Compound  Symmetry  Theory  Result
trigonal PbSi3C3Sn  P3m1  SCAN  near-Fermi-level density of states (DOS, window half-width ≈ 0.2 eV) 0.214 states/eV per atom
HfTiGe2  Amm2  LDA  near-Fermi-level density of states (DOS, window half-width ≈ 0.2 eV) 0.440 states/eV per atom; mean Fermi speed 3.894 10⁵ m/s
tetragonal TiTaC2  P4/mmm  LDA+SOC  near-Fermi-level density of states (DOS, window half-width ≈ 0.2 eV) 0.310 states/eV per atom; mean Fermi speed 6.565 10⁵ m/s
monoclinic NiCuSe2S2  P2/m  r²SCAN  near-Fermi-level density of states (DOS, window half-width ≈ 0.2 eV) 0.526 states/eV per atom
tetragonal BaAl4  I4/mmm  SCAN  near-Fermi-level density of states (DOS, window half-width ≈ 0.2 eV) 0.253 states/eV per atom
orthorhombic TaCoIr  Imma  r²SCAN  near-Fermi-level density of states (DOS, window half-width ≈ 0.2 eV) 0.996 states/eV per atom; spin polarization near the Fermi level -22.73 %; largest local magnetic moment (spin contribution) 1.537 μB
monoclinic ordered Zr0.5Ti0.5Si0.5Ge0.5  Pm  revPBE  near-Fermi-level density of states (DOS, window half-width ≈ 0.2 eV) 0.280 states/eV per atom
cubic Ni7Pd  Fm-3m  WC  near-Fermi-level density of states (DOS, window half-width ≈ 0.2 eV) 1.677 states/eV per atom; spin polarization near the Fermi level -80.06 %; largest local magnetic moment (spin contribution) 0.740 μB